Computed values

adsorbate-free W(110), surface W atom (bonded to 10 W, and to N of the adsorbate; 0.1 Å above the adsorbate-free surface's top heavy atom; one of 2 alike) beside intact adsorbed imidazole, coverage 0.88 × 10¹⁴ cm⁻² by r2SCAN ΔSCF on r2SCAN+rVV10 geometries (remark: its lab check passed, but had no case like this) → W 4f7/2 binding energy (referenced to the Fermi level, calibrated to one measured line) 31.31 eV, W 4f7/2 core-level shift with respect to the substrate line -0.08 eV, W 4f7/2 initial-state shift vs. the substrate line 0.07 eV, core-hole screening contribution to the W 4f7/2 BE shift relative to the substrate signal -0.15 eV